Calculated properties

the reaction CH2CHCH2* → CH2CCH2* + H* on Al-terminated θ-CuAl2(001)
functional: optB88-vdW//rev-vdW-DF2
remark: the same calculation in rev-vdW-DF2 missed its lab check
Ea from the adsorbed reactant: 1.39 eV

IrClBr⁺ formation from gas-phase IrCl2Br (e⁻ + IrCl2Br → IrClBr⁺ + Cl + 2e⁻)
functional: CCSD(T)//ωB97X-D3(BJ)
remark: not checked against measurements; a ground state's spin is unsure
thermodynamic energy threshold E_thr at 0 K: 12.28 eV

Mg-doped, O-deficient tetragonal Hf0.5Zr0.5O2 (P42/nmc) with Mg on 9.38% of cation sites and compensating vacancies on 4.69% of O sites, stress-free, Zr15Hf14Mg3O61 SQS supercell, one configuration
functional: r2SCAN
remark: not checked against measurements
shortest edge length of the pseudo-cubic unit cell: 5.072 Å
median of the three pseudocubic lattice parameters: 5.073 Å
maximum pseudocubic lattice parameter: 5.130 Å

near-interface regular Zn–O bond, a-Al2O3 on a-InGaZn4O7, 0.1 Å into the amorphous InGaZn4O7 from interface 2, total charge 0, reaction: Zn-O + H2O → Zn-OH + H-O
functional: r²SCAN+rVV10
remark: one path at one site in one model; the bonds that change differ from those named; an end point may not be fully relaxed; the path dips below its end; not checked against measurements
ΔE = E_final − E_initial: 0.48 eV

bare Ir(111) surface, C atom (in C9H15Pt; bonded to H, 2 C and Pt; one of 2 alike) of the adsorbed product of the step Pt(MeCp)Me3 → C9H15Pt* + H* (Pt(MeCp)Me3 dissociates at a C-H bond of the ring's methyl), adsorbate coverage of 0.98 per nm²
functional: PBEsol ΔSCF on r²SCAN+rVV10 geometries
remark: not checked against measurements; the product may have lower forms
core-level C 1s binding-energy shift (relative to C bonded to H, 2 C and Pt in gaseous Pt(MeCp)Me3, 1.43, 1.43 and 2.33 Å from its heavy neighbours, after adding the adsorbate-free surface's work function): 0.30 eV

dissociative electron ionisation of an isolated FeCl2(CO)2 molecule giving neutral FeCl(CO)2, Cl⁺ and 2 outgoing electrons
functional: r²SCAN-D4//ωB97X-D3(BJ)
remark: not checked against measurements; a ground state's spin is unsure
thermodynamic energy threshold E_thr at 0 K: 16.12 eV

monoclinic HfO2 (P21/c), La on Hf's site, charge 0, spin 1/2, about C1 symmetry, nucleus: O with 3 Hf at 2.05 to 2.14 Å, 4.93 Å from the atom with the most spin
functional: HSE06
¹⁷O principal hyperfine coupling constant (smallest in magnitude): 0.36 MHz
principal component of A(¹⁷O) with the second-largest magnitude: 0.45 MHz
largest-magnitude principal value of the ¹⁷O hyperfine tensor: -7.40 MHz
core-polarisation term of the isotropic ¹⁷O HFCC: 2.04 MHz

a-Si3N4 with 4.3 NH2/nm² and 4.3 NH/nm², reaction N-H* + Ru(EtCp)2 → N-Ru(EtCp)* + EtCpH (Ru(EtCp)2 = bis(ethylcyclopentadienyl)ruthenium) at a full inhibitor layer of 2,2,6,6-tetramethyl-3,5-heptanedione (enol) (bound by Hthd + NH2* → C11H19O2* + NH3; 1.7 per nm²), surface cell area 1.16 nm², p = 10 Pa
functional: transition-state theory on rev-vdW-DF2//r²SCAN+rVV10
remark: not checked against measurements; from a constrained structure, not a true saddle; its edge-sharing tetrahedra may be unusually reactive; one patch of a glass that a learned potential made; the slab has a lower form; with estimated vibrations
Arrhenius activation energy of the surface reaction starting from the adsorbed state at 250 °C: 8.23 eV
log10 of the rate constant from the adsorbed state in s⁻¹ at 250 °C: -66.4
lg of the reactive collision probability at the surface at 250 °C: -78.7